Simulation summary

CdZnBe2Te4 [Pc]
functional: r2SCAN+rVV10
magnetization M: 0.0 μB per atom

Th2InSb [Fm-3m]
functional: r2SCAN+rVV10
E_form: -0.5 eV/atom

Zn16S17 [C2]
functional: HSE06
mean atomic volume: 20 Å^3/atom

Ba3(O2)7 [Amm2]
functional: r2SCAN+rVV10
DOS at EF: 0.15 per eV per atom

Rb2AgVTe4 [Fddd]
functional: HSE06
calculated smallest direct gap: 1.08 eV
calculated fundamental gap including spin–orbit effects: 0.97 eV

Na2PtCuAl4Ge2 [P4/nmm]
functional: r2SCAN
rigidity modulus: 33 GPa
Young's modulus: 83 GPa

Sr6Mg2Sb2Te5 [R-3m], neutral point defect V_Te, μ_Te at the Te-rich limit
functional: r2SCAN+rVV10
defect formation enthalpy ΔHf: 4.7 eV

ZnAu2O4 [C2/m]
functional: HSEsol
calculated band-gap energy: 2.6 eV

(110) Hf2OsTl surface [P4/mmm]
functional: r2SCAN
vacuum work function: 4.1 eV

(100) MgBeSi2P4 surface [I-4]
functional: r2SCAN
ionisation energy: 5.0 eV

NaFe(CO3)(SeO3) [R3]
functional: r2SCAN+U
E_form: -1.5 eV/atom

Zn15PbSn8Si8As32 [P-4]
functional: r2SCANh
ρ: 5.21 g cm⁻³

CuPt-type PtAg
functional: r2SCAN
mean atomic volume: 16 Å^3/atom

Zn2PtO4 [P1], point defect Pt_Zn
functional: r2SCAN, against HSE06's band edges
EC − ED: 0.57 eV
deepest defect energy level (above the VBM or below the CBM, whichever is closer): 1.09 eV

Sc4SbS2 [Cmcm]
functional: r2SCAN
elongation of the equilibrium morphology: 1.24
Wulff shape flatness: 1.02
area fraction of the dominant facet family in the Wulff shape: 57 %
mean specific surface energy of the Wulff polyhedron: 0.91 J/m2
nanoparticle formation energy (size 5 nm): -1.426 eV/atom
Wadell sphericity of the Wulff polyhedron: 0.89

Sr16Ca7TiGeW7O48 [P1]
functional: r2SCANh
magnetization M: 0.0 μB per atom